compound & space group & case & method & remark & surface energy per unit area [J/m²] \\
\hline
rutile molybdenum dioxide & P4₂/mnm & (110) surface, 13.1 Å thin film & GGA-PBEsol & doubtful & 0.9 \\
tetragonal Sc₅Ag₄Al & P4/mmm & (110) surface, 4.8 Å thin film & GGA-PBEsol & - & 1.3 \\
hexagonal SrCuBi & P6̄m2 & (112̄0) surface, 13.6 Å thin film & HSE & doubtful: it includes the strain energy of another functional's geometry & 0.7 \\
tetragonal YCo₂Ga₂ & I4/mmm & (100) surface, 4.0 Å thin film & HSE & doubtful: it includes the strain energy of another functional's geometry & 1.1 \\
monoclinic SrSnS₂ & P2₁/m & (010) surface, 10.4 Å thin film & vdW-DF-cx & doubtful: it includes the strain energy of another functional's geometry & 0.8 \\
orthorhombic La₃GeS₂ & Immm & (001) surface, 6.3 Å thin film & PET-OMat-S (machine-learned potential) & - & 0.8 \\
orthorhombic PbBrI & Pnma & (100) surface, 8.7 Å thin film & rMS-RPBEl & doubtful: it includes the strain energy of another functional's geometry & 0.0 \\
trigonal Y₃AuZn₂ & P3̄m1 & (112̄0) surface, 12.5 Å thin film & SevenNet-l3i5 (machine-learned potential) & - & 0.7 \\